zinc-blende GaAs, H-Mg pair (Hᵢ–Mg_Ga), charge -1, spin 1/2, about Cs symmetry, nucleus: As with 1 H at 1.71 Å, 3 Ga at 2.45 to 2.57 Å and 1 Mg at 2.58 Å, 1.71 Å from the atom with the most spin; PBEsol on HSE06 geometries (remark: this charge is never the stable one; not fully relaxed; the isotropic part lacks core polarization; in a test radical the isotropic part was over 25% off the all-electron value); ⁷⁵As isotropic hyperfine coupling constant a_iso 511 MHz; ⁷⁵As anisotropic hyperfine constant b (A∥ = a + 2b) 17.7 MHz